Simulation summary

crystal	case	method	remark	surface density of contacts between the film's H and the electrode's Mo [per nm²]	shortest distance from a film hydrogen atom to an electrode molybdenum atom [angstrom]	mean contact distance between the film's hydrogen and the electrode's molybdenum atoms [angstrom]	surface density of contacts between the film's O and the electrode's Mo [per nm²]	shortest distance from a film oxygen atom to an electrode molybdenum atom [angstrom]	mean contact distance between the film's oxygen and the electrode's molybdenum atoms [angstrom]
Mo/o-HfO₂/Mo stack in short circuit ((001)-oriented Pca2_1 film, (110)-oriented metal)	8 cation planes thick, bcc Mo strained to fit the film, abrupt single-domain model, polarization counted from cubic fluorite, with 1/2 O added and 1/2 H added for each outermost cation at its top interface, polarized toward the top interface, at the interface that the polarization points toward	r2SCAN+rVV10	not checked against measurements	6.4	1.78	1.95	21.7	2.09	2.22